Simulation summary

At the DFT-r2SCAN level, a Ga atom (bonded to 4 O; 3.48 Å from the defect) at an O vacancy (charge 0; the missing O was bonded to 1 In, 1 Ga and 1 Zn; nearest metals Zn at 1.5 Å, Ga at 1.7 Å, In at 2.5 Å, In at 3.1 Å and Ga at 3.4 Å) in amorphous oxide with a metal composition of In:Ga:Zn = 3:2:1 (remark: not checked against measurements; a learned potential made the glass; with the core hole its sign may differ) shows an initial-state Ga 1s binding-energy shift (relative to its element's mean in the defect-free film) of 0.27 eV and an initial-state Ga 1s binding-energy shift (relative to the same atom without the defect) of 0.00 eV.
According to PBEsol on HSE06 geometries, substitutional Y on the Si site in zincblende SiGe [No. 216] (an ordered alloy, charge 0, spin 1/2, about Cs symmetry, nucleus: Si with 4 Ge at 2.39 to 2.42 Å and 1 Y at 3.33 Å, 2.39 Å from the atom with the most spin) (remark: sensitive to the k-mesh) has a net spin on the atom (in its Voronoi cell) of 0.015 electrons.
According to ωB97M-V//r2SCAN+rVV10, the reaction Hf(OCH3)4* → Hf vacancy + Hf(OCH3)4(g) at a top Hf atom (originally bonded to 6 F; already out on the surface, 6.3 Å from its lattice site) on fluorinated m-HfO$_2$(-111) with 18.3 F/nm² (reconstructed surface, 1.31 nm² cell) (remark: not checked against measurements; includes a rearrangement of the surface; the surface has many rebuilt forms, and lower ones may exist; the surface is metastable, as it has a lower form) has a desorption energy of the etch product of 3.83 eV.
At the DFT-r2SCAN level, Nb interstitial in a-InGaZnO$_4$ (total cell charge +5, mean over cells of the lowest-energy site) (remark: a learned potential made the glass) shows a Bader charge of Nb of 2.86 e and a net spin moment of 0.0 μB.
At the RPBE on r2SCAN geometries level, Au migration by the vacancy mechanism in IrO2 [P42/mnm] (on Ir's site, paired with a vacancy of Ir, rich limits set by the pure elements or spontaneous vacancies, ignoring other compounds) (remark: the same calculation in r2SCAN missed its lab check; a structure wasn't relaxed in its final electronic state; diffusion in real samples may be far faster) shows an activation energy of diffusion with equilibrium vacancies (Ir-rich) of 5.98 eV and an activation energy of diffusion with equilibrium vacancies (O-rich) of 4.15 eV.
According to r2SCAN-D4/SMD//B3LYP-D4 with no outer waters, the aqueous conversion of [Cr(C2H8NO)(OH)(H2O)4]³⁺ (octahedral, quartet, ligand bound by 1 alcohol OH, protonated at amine N and coordinated alcohol O) to [Cr(C2H7NO)(H2O)5]³⁺ (octahedral, quartet, ligand bound by 1 alcohol O, protonated at amine N) (balanced by liquid water; ligand, in any protonation state: ethanolamine) (remark: not checked against measurements) has a standard Gibbs energy change at 25 °C of -4.2 kJ/mol.
According to r2SCAN molecular dynamics, the Si primary knock-on atom (PKA) in SiO$_2$ (silica) (α-quartz structure, PKA coordinated by 4 O, 180-atom supercell, T = 0 K, recoil direction ~3° from [10-10] and 50° from the direction to a bonded neighbor, impact parameter 1.0 Å to the O atom 4.0 Å ahead) (remark: this method missed its lab check in oxides; may depend on what counts as a vacant site) has a threshold displacement energy (for a Frenkel pair, not necessarily of the struck atom) of 59.0 eV.
According to DFT-r2SCAN, Ag at an interstitial site in InAlP$_2$ [No. 115] has a distance from the Ag atom to its nearest neighbour, P (charge -1) of 2.33 Å.